## CaLi2S2 (space group P-3m1)
r²SCAN+D3(BJ) results
volume per atom: 18.0 Å³ per atom